[r2SCAN] boron nitride (BN) (space group No. 216), (110)-oriented surface, 9.0 Å thick film: conduction band minimum below the vacuum level = 4.01 eV [expt.: BN (cubic, F-43m): electron affinity -0.3 eV]
[LDA] thallium gallium telluride (TlGaTe2) (space group No. 140), (100)-oriented surface, 4.2 Å thick film: conduction band minimum below the vacuum level = 4.58 eV
[r2SCAN] (010) GaAl2Sb3 surface (space group No. 44), 13.0 Å thick film: conduction band minimum below the vacuum level = 4.11 eV
[PBE] (110) cubic gallium(III) arsenide surface, 16.3 Å thick film: conduction band minimum below the vacuum level = 4.19 eV [expt.: electron affinity 4.07 eV (single crystal, (110) face, photoelectric threshold minus gap)]
[PBEsol] (010) Al3PAsSb surface (space group No. 8), 6.1 Å thick film: conduction band minimum below the vacuum level = 5.16 eV
[LDA] Ca2ZnN2 (space group I4/mmm), (110) surface, 10.0 Å film: conduction band minimum below the vacuum level = 2.93 eV
[HSE06] Sn2SiGe3 (space group Cm), (010) surface, 6.4 Å film, hydrogen-capped: conduction band minimum below the vacuum level = 3.23 eV
[r2SCAN] (11-20) InScZnO4 surface (space group No. 160), 5.1 Å thick film: conduction band minimum below the vacuum level = 3.38 eV